Computed values

orthorhombic CdAg2GeTe2Se2 (space group Fmm2), Se vacancy, at the defect's most favorable μ limit; r2SCAN+rVV10 with HSE06 band edges (remark: further charges may be stable); E_f(q = 0, E_F = E_VBM) 1.51 eV
baddeleyite (ZrO2), Cl-on-O substitution, Wyckoff site 4e at 0.43, 0.17, 0.66, growth conditions giving the lowest defect formation energy; r2SCAN with HSE06 band edges (remark: further charges may be stable); E_f(q = +1, E_F = E_VBM) -1.96 eV; E_f(q = 0, E_F = E_VBM) 2.85 eV; E_f(q = -1, E_F = E_VBM) 8.05 eV
rock salt PbSe, interstitial Se, at the defect's most favorable μ limit; r2SCAN+rVV10 with HSE06 band edges; E_f(q = +2, E_F = E_VBM) 1.73 eV; E_f(q = +1, E_F = E_VBM) 1.74 eV; E_f(q = 0, E_F = E_VBM) 1.72 eV; E_f(q = -2, E_F = E_VBM) 3.52 eV
chalcopyrite InGaP2 (space group I-42d), interstitial Ga, in the growth that favours it most; r2SCAN with HSE06 band edges (remark: further charges may be stable); E_f(q = +3, E_F = E_VBM) 1.32 eV; E_f(q = +2, E_F = E_VBM) 1.54 eV; E_f(q = +1, E_F = E_VBM) 2.09 eV; E_f(q = 0, E_F = E_VBM) 4.04 eV